Formula	Symmetry	Functional	Largest spin moment on one atom [μB]
NpCl3	P63/m	AM05+U	4.042